Calculated properties

PBEsol+D3 predicts that ordered AuAlSe1.5S0.5 in P1, triclinic (remark: doubtful: it includes the strain energy of another functional's geometry) has a ΔH_mix relative to AuAlS2 (C2/c) and AuAlSe2 (C2/c) of 6.387 meV per atom.

WC gives AlAuSeS in P-1, triclinic (remark: doubtful: it includes the strain energy of another functional's geometry) a ΔH_mix relative to AuAlS2 (C2/c) and AuAlSe2 (C2/c) of 13.66 meV per atom.